{"formula": "PdRb₂I₆(101) surface", "sg": "I4/m", "case": "d_slab = 12.7 Å", "xc": "DFT-PBEsol", "surface energy [J/m2]": 0.1}
{"formula": "Ti₅Si(100) surface", "sg": "Cmmm", "case": "d_slab = 3.9 Å", "xc": "BEEF-vdW", "remark": "doubtful: it includes the strain energy of another functional's geometry", "surface energy [J/m2]": 1.7}
{"formula": "Pd₆Y₂B(0001) surface", "sg": "R3̄m", "case": "d_slab = 9.3 Å", "xc": "PET-OMat-S (machine-learned potential)", "remark": "doubtful", "surface energy [J/m2]": 1.0}
{"formula": "NiCo₂Ti₂Si₄(112̄0) surface", "sg": "P3̄m1", "case": "d_slab = 3.8 Å", "xc": "HISS", "remark": "doubtful: it includes the strain energy of another functional's geometry", "surface energy [J/m2]": 1.9}
{"formula": "SrLaTeSe", "sg": "R3m", "case": "(11-20) surface, 6.6 Å film", "xc": "r²SCAN+rVV10", "surface energy [J/m2]": 0.9}
{"formula": "NiIrMo₂Ge₂(001) surface", "sg": "P4̄m2", "case": "d_slab = 18.9 Å", "xc": "MACE-MPA-0 (machine-learned potential)", "surface energy [J/m2]": 1.8}
{"formula": "Hg₂Cd₂STe₃(112̄0) surface", "sg": "R3m", "case": "d_slab = 11.2 Å", "xc": "DFT-PBEsol", "surface energy [J/m2]": 0.2}
{"formula": "Cd₂SeTe(110) surface", "sg": "Pmn2₁", "case": "d_slab = 8.0 Å", "xc": "TPSS", "remark": "doubtful: it includes the strain energy of another functional's geometry", "surface energy [J/m2]": 0.4}
{"formula": "SnCsFBr₂(010) surface", "sg": "P2₁/m", "case": "d_slab = 13.1 Å", "xc": "DFT-PBEsol", "surface energy [J/m2]": 0.2}
{"formula": "Bi₂CeLi₃(101̄0) surface", "sg": "P3̄m1", "case": "d_slab = 12.1 Å", "xc": "MACE-MPA-0 (machine-learned potential)", "surface energy [J/m2]": 0.7}
{"formula": "Sn₂In₃RhLa₃(101̄0) surface", "sg": "P6̄2m", "case": "d_slab = 19.9 Å", "xc": "rev-vdW-DF2", "remark": "doubtful: it includes the strain energy of another functional's geometry", "surface energy [J/m2]": 0.9}
{"formula": "Li₂NaSb(110) surface", "sg": "Fm3̄m", "case": "d_slab = 16.7 Å", "xc": "PET-MAD-S 1.6 (machine-learned potential)", "surface energy [J/m2]": 0.6}
{"formula": "AuSrP(112̄0) surface", "sg": "P6̄m2", "case": "d_slab = 8.6 Å", "xc": "r²SCAN+SOC", "remark": "doubtful: it includes the strain energy of another functional's geometry", "surface energy [J/m2]": 0.9}
{"formula": "Sc₄BBrCl₄(010) surface", "sg": "C2/m", "case": "d_slab = 5.3 Å", "xc": "DFT-PBEsol", "surface energy [J/m2]": 1.0}
{"formula": "ZnCo₃(101̄0) surface", "sg": "R3̄m", "case": "d_slab = 5.8 Å", "xc": "HSEsol", "remark": "doubtful: it includes the strain energy of another functional's geometry", "surface energy [J/m2]": 2.1}
{"formula": "SrBaGe₃(001) surface", "sg": "Cmcm", "case": "d_slab = 4.2 Å", "xc": "rev-vdW-DF2", "remark": "doubtful: it includes the strain energy of another functional's geometry", "surface energy [J/m2]": 0.7}